First-principles data

When gaseous ReCl (name: rhenium monochloride) is calculated with ωB97M-V//ωB97X-D3(BJ) (remark: a ground state's spin is unsure), the electronic energy difference E(septet) − E(quintet) is 0.16 eV.